Simulation summary

r²SCAN run on Cs2NaLaCl6 [P4/mmm], P4/mmm order with 33% unlike pairs finished: relative energy E_rel (reference: Fm-3m ordering) = 61.16 meV per atom
PBE run on CoRu2Sn [P42/mmc, No. 131] (remark: doubtful: it includes the strain energy of another functional's geometry) finished: relative energy E_rel (reference: Fm-3m ordering) = 51.94 meV per atom
PBEsol run on Sr2ZrTiO6 [P4/mmm], P4/mmm order with 33% unlike pairs finished: relative energy E_rel (reference: Fm-3m ordering) = 22.57 meV per atom
PBE run on BaO6SrTi2 [P4/mmm, No. 123], P4/mmm configuration, 33% heteroatomic pairs finished: relative energy E_rel (reference: Fm-3m ordering) = -6.746 meV per atom
LAK run on Ag2LiSn [Pm-3m, No. 221] (remark: doubtful: it includes the strain energy of another functional's geometry) finished: relative energy E_rel (reference: Fm-3m ordering) = 67.33 meV per atom
PET-OMAD-S (machine-learned potential) run on O6PbSrTi2 [P4/mmm, No. 123], P4/mmm configuration, 33% heteroatomic pairs finished: relative energy E_rel (reference: Fm-3m ordering) = 0.817 meV per atom
AM05 run on TaMo3 [Pmma] (remark: doubtful: it includes the strain energy of another functional's geometry) finished: relative energy E_rel (reference: Fm-3m ordering) = 18.32 meV per atom
r²SCAN run on Cs2LiYCl6 [P4/mmm], P4/mmm order with 33% unlike pairs finished: relative energy E_rel (reference: Fm-3m ordering) = 77.17 meV per atom
optB88-vdW run on O6Pb2SnTi [P4/mmm, No. 123], P4/mmm configuration, 67% heteroatomic pairs finished: relative energy E_rel (reference: Fm-3m ordering) = 12.15 meV per atom
PBE run on Cs2HgSe [P4/mmm], P4/mmm order with 33% unlike pairs (remark: doubtful: it includes the strain energy of another functional's geometry) finished: relative energy E_rel (reference: Fm-3m ordering) = 115.7 meV per atom
PET-OMat-S (machine-learned potential) run on Sr2CrVO6 [P4/mmm], P4/mmm order with 67% unlike pairs finished: relative energy E_rel (reference: Fm-3m ordering) = 15.30 meV per atom
r²SCAN run on LiSr2ReO6 [P4/mmm], P4/mmm order with 67% unlike pairs finished: relative energy E_rel (reference: Fm-3m ordering) = 213.4 meV per atom
BLYP+U run on Ba2FeO6Te [P4/mmm, No. 123], P4/mmm configuration, 33% heteroatomic pairs (remark: doubtful: it includes the strain energy of another functional's geometry) finished: relative energy E_rel (reference: Fm-3m ordering) = 55.04 meV per atom
r²SCAN run on AuNi2Sn [P4/mmm, No. 123] (remark: doubtful) finished: relative energy E_rel (reference: Fm-3m ordering) = 20.12 meV per atom
rSCAN run on Cs2LiLaCl6 [P4/mmm], P4/mmm order with 33% unlike pairs (remark: doubtful: it includes the strain energy of another functional's geometry) finished: relative energy E_rel (reference: Fm-3m ordering) = 78.42 meV per atom
revPBE run on Ba2YNbO6 [P4/mmm], P4/mmm order with 67% unlike pairs finished: relative energy E_rel (reference: Fm-3m ordering) = 35.84 meV per atom
MACE-MPA-0 (machine-learned potential) run on O6SnSr2Ti [P4/mmm, No. 123], P4/mmm configuration, 67% heteroatomic pairs finished: relative energy E_rel (reference: Fm-3m ordering) = 17.29 meV per atom
PET-OMAD-S (machine-learned potential) run on Ca2O6SiTi [P4/mmm, No. 123], P4/mmm configuration, 33% heteroatomic pairs finished: relative energy E_rel (reference: Fm-3m ordering) = 56.41 meV per atom
PET-OMat-S+D3(BJ) (machine-learned potential) run on AgCl6Cs2Y [P4/mmm, No. 123], P4/mmm configuration, 33% heteroatomic pairs finished: relative energy E_rel (reference: Fm-3m ordering) = 51.47 meV per atom
HSEsol run on Cs2NaSbCl6 [P4/mmm], P4/mmm order with 33% unlike pairs (remark: doubtful: it includes the strain energy of another functional's geometry) finished: relative energy E_rel (reference: Fm-3m ordering) = 67.38 meV per atom
PBE run on AsAuCs2I6 [P4/mmm, No. 123], P4/mmm configuration, 67% heteroatomic pairs (remark: doubtful: it includes the strain energy of another functional's geometry) finished: relative energy E_rel (reference: Fm-3m ordering) = 7.666 meV per atom
LDA run on Sr6SnPbO2 [P4/mmm], P4/mmm order with 33% unlike pairs (remark: doubtful: it includes the strain energy of another functional's geometry) finished: relative energy E_rel (reference: Fm-3m ordering) = -0.190 meV per atom
PBE run on Ba2O6PbZr [P4/mmm, No. 123], P4/mmm configuration, 33% heteroatomic pairs finished: relative energy E_rel (reference: Fm-3m ordering) = 15.23 meV per atom
HSEsol run on Br6Cs2PbSn [P4/mmm, No. 123], P4/mmm configuration, 67% heteroatomic pairs (remark: doubtful: it includes the strain energy of another functional's geometry) finished: relative energy E_rel (reference: Fm-3m ordering) = 0.144 meV per atom